Compound & Symmetry & System & Functional & Remark & Metastable charge-state transition level (5+/4+) referenced to the VBM [eV] & Metastable charge-state transition level (5+/4+) under the CBM [eV] & Metastable charge-state transition level (4+/3+) referenced to the VBM [eV] & Metastable charge-state transition level (4+/3+) under the CBM [eV] \\
\hline
monoclinic HfO2 & P21/c & Ca on Hf's site next to S on O's site & hybrid DFT (HSE06) & Ca_Hf–S_O(+4) may not be converged & 0.02 & 5.67 & 1.88 & 3.81 \\